Simulation summary

Within MACE-MPA-0 (machine-learned potential), tetragonal NiAuSn4 in P4/mmm is found to have an elastic constant C44 of 9.40 GPa and a Poisson's ratio (Hill average) of 0.395. tetragonal BaTiNiAs2 in I-4m2 was studied in PET-OMat-S (machine-learned potential), where its elastic constant C44 equals 33.10 GPa, its Poisson's ratio (Hill average) equals 0.288, its longitudinal speed of sound in a polycrystal equals 4.116 km/s, its transverse speed of sound in a polycrystal equals 2.245 km/s and its elastic Debye temperature equals 265.7 K. tetragonal MgHf4Zn in P4/mmm was studied in MACE-MPA-0 (machine-learned potential), where its elastic constant C44 equals 76.05 GPa, its Poisson's ratio (Hill average) equals 0.294, its longitudinal speed of sound in a polycrystal equals 3.821 km/s, its transverse speed of sound in a polycrystal equals 2.063 km/s and its elastic Debye temperature equals 247.5 K. tetragonal ZrIr2Cu in P4/mmm was studied in SevenNet-0 (machine-learned potential), where its elastic constant C44 equals 50.89 GPa and its Poisson's ratio (Hill average) equals 0.388. Within MACE-MPA-0 (machine-learned potential), trigonal Pd3PtP2Te6 in P-3m1 is found to have an elastic constant C44 of 16.65 GPa, a highest zone-centre vibration of the computed cell of 229.3 cm⁻¹, an energy of mixing from Pd2PTe3 and Pt2PTe3 in the P-3m1 structure of 4.687 meV/atom, a Poisson's ratio (Hill average) of 0.315, a longitudinal speed of sound in a polycrystal of 2.940 km/s and a transverse speed of sound in a polycrystal of 1.527 km/s. Within CHGNet 0.3.0 (machine-learned potential), tetragonal CdCoOS in P4/nmm is found to have an elastic constant C44 of 8.31 GPa and a Poisson's ratio (Hill average) of 0.355. Within r2SCAN, cubic BaCaZnIn in F-43m is found to have an elastic constant C44 of 21.18 GPa, a Poisson's ratio (Hill average) of 0.270, a longitudinal speed of sound in a polycrystal of 3.298 km/s, a transverse speed of sound in a polycrystal of 1.853 km/s and an elastic Debye temperature of 193.7 K. Within PET-OMat-S (machine-learned potential), tetragonal Ni4Cu4Zn in I4/mmm is found to have an elastic constant C44 of 95.74 GPa, a Poisson's ratio (Hill average) of 0.323, a longitudinal speed of sound in a polycrystal of 5.328 km/s, a transverse speed of sound in a polycrystal of 2.724 km/s and an elastic Debye temperature of 403.2 K. Within HSE06, tetragonal KHI2 in I4/mcm is found to have an elastic constant C44 of 3.13 GPa, a Poisson's ratio (Hill average) of 0.278, a longitudinal speed of sound in a polycrystal of 2.144 km/s, a transverse speed of sound in a polycrystal of 1.190 km/s and an elastic Debye temperature of 119.3 K. tetragonal Hf4TiC5 in I4/m was studied in MACE-MPA-0 (machine-learned potential), where its elastic constant C44 equals 188.2 GPa, its Poisson's ratio (Hill average) equals 0.207, its longitudinal speed of sound in a polycrystal equals 6.890 km/s, its transverse speed of sound in a polycrystal equals 4.190 km/s and its elastic Debye temperature equals 598.7 K. Within PET-OMat-S (machine-learned potential), W3RuIr2 in P4/mmm is found to have an elastic constant C44 of 194.9 GPa, a Poisson's ratio (Hill average) of 0.283, a longitudinal speed of sound in a polycrystal of 5.301 km/s, a transverse speed of sound in a polycrystal of 2.918 km/s and an elastic Debye temperature of 391.5 K. trigonal Cs2PbF6 in P-3m1 was studied in PET-MAD-S 1.6 (machine-learned potential), where its elastic constant C44 equals 14.18 GPa, its Poisson's ratio (Hill average) equals 0.268, its longitudinal speed of sound in a polycrystal equals 2.617 km/s, its transverse speed of sound in a polycrystal equals 1.473 km/s and its elastic Debye temperature equals 180.2 K.